Simulation summary

We ran r2SCAN on tetragonal AgI in P4/nmm and found that its high-frequency dielectric constant ε_∞ is 5.10. Experiment gives AgI (zinc blende, F-43m) an electronic permittivity of 4.72.
When KPaO3 in Pnma is calculated with r2SCAN, the high-frequency dielectric constant ε_∞ is 4.13.
We ran r2SCAN on Na2CdSiS4 in I-4 and found that its high-frequency dielectric constant ε_∞ is 3.98, its min. optical phonon freq. (Γ point) is 72 cm⁻¹, its highest Γ-point phonon frequency including LO–TO splitting is 553 cm⁻¹ and its average frequency ω_avg of the polar lattice vibrations is 135 cm⁻¹.
When Rb2SrTa2O7 in I4/mmm is calculated with r2SCAN, the high-frequency dielectric constant ε_∞ is 3.88, the lowest optical phonon frequency is 60 cm⁻¹ and the highest Γ-point phonon frequency including LO–TO splitting is 808 cm⁻¹.